DFT results

| Formula | Space group | Functional | Calculated energy band gap [eV] |
|---|---|---|---|
| cubic NiCuGaAl | F-43m | HSEsol+SOC | 0.00 |